Simulation summary

Within PET-MAD-S 1.6+D3(BJ) (machine-learned potential), NaK2Rb2F5 (C2/m) is found to have an atomic volume of 18.4 Å³ per atom.
Within LDA, B2 PdCu (Pm-3m) (at 12 GPa) (remark: without LO-TO splitting) is found to have a top zone-centre optical mode of 256 cm^-1.
Within TPSSh, LuInNb$_2$O$_8$ (Cm) is found to have a theoretical minimum direct band gap of 5.038 eV.
Within r2SCAN, SnSi$_5$ (P3m1) (remark: without LO-TO splitting) is found to have a top zone-centre optical mode of 493 cm^-1.
NaAgSe (P6$_3$/mmc) was studied in LDA, where its atomic volume equals 20.7 Å³ per atom.
Within HSE06, Zr$_3$RuPt$_2$ (P4/mmm) is found to have an atomic volume of 18.2 Å³ per atom.
Within r2SCAN, SrNiF6 (R-3m) (at 12 GPa) is found to have a lowest optical-branch frequency at the BZ center (negative for an imaginary mode) of -104.6 cm^-1.
V$_4$GaGe (P4/mmm) was studied in HSE06, where its density of electronic states g(E) within roughly 0.2 eV on either side of the Fermi level equals 0.410 states/eV per atom.
Ba3PtAu2P3 (R32) was studied in HSE06 (remark: without LO-TO splitting), where its top zone-centre optical mode equals 303 cm^-1.
Within SevenNet-0+D3(BJ) (machine-learned potential), AgAlCl$_3$Br (P1) (remark: without LO-TO splitting) is found to have a top zone-centre optical mode of 469 cm^-1.
Within EAM (force field), Ti2Ag (I4/mmm) is found to have an atomic volume of 17.9 Å³ per atom.
LaRuC$_2$ (Amm2) was studied in PBEsol, where its formation enthalpy equals -0.17 eV atom⁻¹.
Sc2NiAl (P4/mmm) was studied in MACE-MPA-0 (machine-learned potential), where its elastic stiffness c44 equals 53.05 GPa, its ν (Hill average) equals 0.297, its longitudinal wave speed c$_L$ in a polycrystal equals 5.468 km/s, its transverse elastic wave velocity in the polycrystal equals 2.940 km/s and its Debye temperature from elastic constants equals 375.2 K.
Within PBEsol, Sc$_4$C$_2$SbTe (P$\bar{6}$m2) (remark: doubtful) is found to have an e-ph resistivity at 300 K (I ∥ c) of 414.7 μΩ·cm.
Within LDA, Cd$_3$Sc$_3$Sb$_3$SeS$_2$ (Cm) (remark: doubtful) is found to have a hole effective mass m$_h$* harmonically averaged over directions of 1.147 m_0.
Ru$_2$Pt$_3$ (R$\bar{3}$m) (ε$_{biax}$ = +1.6% in the (0001) plane) was studied in HSE06, where its density of electronic states g(E) within roughly 0.2 eV on either side of the Fermi level equals 0.845 states/eV per atom, its energy difference ΔE with respect to the unstrained lattice equals 13.04 meV/atom and its mean biaxial stress (tension positive) equals 8.898 GPa.
CaAl$_2$B$_2$O$_7$ (R32) was studied in r2SCAN, where its static dielectric constant ε$_0$ equals 5.2.
hafnium silicate (P6$_3$mc) (lattice fixed to that of TiSiO$_4$) was studied in PBEsol+U, where its theoretical minimum direct band gap equals 5.040 eV.
Within PBEsol, Zr2N2O (I4/mmm) is found to have an elastic stiffness c33 of 273.9 GPa, an elastic stiffness c44 of 17.60 GPa, a ν (Hill average) of 0.386, a longitudinal wave speed c$_L$ in a polycrystal of 6.975 km/s, a transverse elastic wave velocity in the polycrystal of 3.007 km/s and a Debye temperature from elastic constants of 389.1 K.
Within HSE06, Ba2ScO3 (Immm) (remark: without LO-TO splitting) is found to have a top zone-centre optical mode of 464 cm^-1.
Within HSE06, Zn$_3$TeN$_4$ (I$\bar{4}$2m) is found to have a formation enthalpy of 0.24 eV atom⁻¹.
Cu$_2$ZrAs$_2$ (P$\bar{3}$m1) was studied in HSE12 (remark: without LO-TO splitting), where its top zone-centre optical mode equals 225 cm^-1.
HfAgSn$_2$ (P4/mmm) was studied in PBEsol, where its compression modulus equals 99 GPa.
Within r2SCAN+D3(BJ)-ATM, Hf$_2$ZnN (R$\bar{3}$m) (ε$_{biax}$ = -2.4% in the (0001) plane) is found to have an atomic volume of 14.8 Å³ per atom.
Y$_2$Ga$_2$Al$_3$As$_7$ (R3m) was studied in PBEsol, where its atomic volume equals 25.3 Å³ per atom.
Within PET-MAD-S 1.6 (machine-learned potential), Ba4N2HI (R-3m) (remark: without LO-TO splitting) is found to have a top zone-centre optical mode of 729 cm^-1.
Zn$_4$OTe$_3$ (P$\bar{4}$3m) was studied in MS2, where its density of electronic states g(E) within roughly 0.4 eV on either side of the Fermi level equals 0.302 states/eV per atom.
LaSH (P-6m2) was studied in r2SCAN, where its formation enthalpy equals -1.82 eV atom⁻¹.
Within PBEsol, Mo$_2$PtAu (Cmmm) (lattice fixed to that of Nb$_2$PtAu) is found to have a density of electronic states g(E) within roughly 0.2 eV on either side of the Fermi level of 1.003 states/eV per atom, a mean Fermi speed of 3.455 10⁵ m/s, a free-carrier plasma energy averaged over all directions of 5.656 eV and an orientationally averaged ρλ figure of merit of 7.543 10⁻¹⁶ Ω m².
Within PBEsol, wulfenite (lead molybdate) (at 6 GPa) is found to have a lowest optical-branch frequency at the BZ center (negative for an imaginary mode) of 64.00 cm^-1, an average lattice thermal conductivity at 300 K of 2.458 W/(m K), a basal-plane (⊥ c) lattice thermal conductivity at T = 300 K of 2.563 W/(m K), a lattice thermal conductivity in the c direction at 300 K of 2.249 W/(m K) and a directionally averaged lattice thermal conductivity at 300 K without isotope scattering of 2.465 W/(m K). Experimentally, PbMoO4 (I41/a) at ambient pressure has a thermal conductivity of 1.5 W/(m K) (same along a and c) and a thermal conductivity of 1.5 W/(m K) (along c). Experimentally, PbMoO4 (scheelite, I41/a) at ambient pressure has a thermal conductivity of 1.5 W/(m K) (single crystal, 298 K).
Within PBEsol, ordered Ag$_2$Te$_{0.5}$Se$_{2.5}$ (I4/m) is found to have an elastic stiffness c33 of 157.2 GPa, an elastic stiffness c44 of 15.49 GPa, a ν (Hill average) of 0.359, a longitudinal wave speed c$_L$ in a polycrystal of 3.873 km/s, a transverse elastic wave velocity in the polycrystal of 1.818 km/s and a Debye temperature from elastic constants of 221.3 K.
Within SOGGA, Ga7AlN5As3 (P3m1) is found to have a theoretical band gap E$_g$ of 0.00 eV.